Calculated properties

compound  case  method  remark  Hf 4f7/2 binding energy shift relative to the substrate peak [eV]
HfO2(001) (monoclinic, clean surface)  Hf atom (bonded to 3 N and 5 C, and to 2 O of the surface) of intact adsorbed HfCp(NMe2)3, coverage 0.95 per nm²  PBEsol ΔSCF on r2SCAN+rVV10 geometries  its lab check passed, but had no case like this; the surface is metastable, as it has a lower form; partly dissociated, with a bond stretched by over 18%; a bond of the surface opens; less sure for a transition metal in a compound  -0.71